{"compound": "In4NAs2Sb", "space_group": "I-42m", "system": "at 0.5 GPa", "method": "r2SCAN", "calculated band gap [eV]": 0.00}